amorphous InGaZnO4, In atom (bonded to 6 O at 2.06 to 2.36 Å), defect-free, quenched sample 8; r2SCAN (remark: such values missed their lab check, which had only other elements; a learned potential made the glass); C_Q (e²qQ/h) of ¹¹⁵In -294 MHz; EFG asymmetry parameter η 0.17